Task: estimate the DD-PBE0 on HSE06 geometries result for a F atom occupying an O lattice site complexed with a Ga atom occupying a Hf lattice site in ordered Hf0.5Zr0.5O2 (Pc) (polar orthorhombic phase, Hf and Zr in alternate (001) planes, charge -1, spin 1/2, on the O site with 2 Hf and 1 Zr at a mean 2.11 Å, about C1 symmetry, nucleus: O with 2 Zr at 2.07 to 2.14 Å and 1 Hf at 2.10 Å, 2.77 Å from the atom with the most spin) (remark: this charge is never the stable one).
Answer: a_iso(¹⁷O) -41.2 MHz, ¹⁷O anisotropic hfi parameter (A∥ − a)/2 -3.72 MHz, oxygen-17 quadrupole coupling constant (QCC) 1.20 MHz and net unpaired spin inside the atomic Voronoi polyhedron 0.050 electrons